Computed values

Crystal & Case & Theory & Remark & Result \\
\hline
amorphous oxide of Ga and Zn in the atomic ratio 2:1 & O atom (neighbours Zn at 1.87 Å (which has 4 O), Ga at 1.88 Å (5 O), Zn at 1.95 Å (4 O)), undefected host, quenched structure no. 8, broadening width 1 eV, energies corrected to reproduce the experimental peak in ZnO & LAK with a full core hole on r2SCAN geometries & not checked against measurements; a learned potential made the glass & maximum cross-section σ_max of the 1st of 3 O K-edge absorption peaks 1.14 Mb; peak absorption cross section at the oxygen K edge (2nd peak out of 3) 0.62 Mb; O K-edge absorption cross section at the 3rd of 3 peaks 0.39 Mb \\
amorphous phase of In-Ga-Zn-O with 1:3:6 cation stoichiometry & Zn atom (bonded to 4 O and 1 H; to 4 O without the defect; 1.87 Å from the defect) at an O vacancy holding one H (charge -1; as H on metal; the missing O was bonded to 2 Ga and 1 Zn; nearest metals Ga at 1.7 Å, Zn at 1.9 Å, Ga at 2.5 Å, Zn at 3.2 Å and Ga at 3.3 Å) & LAK on r2SCAN geometries & such values missed their lab check; a learned potential made the glass; it may ionize in a larger cell; metals trap two of the electrons, and in HSE06 such forms are almost never as stable as charge +1 & zinc-67 quadrupolar coupling C_Q -25.5 MHz \\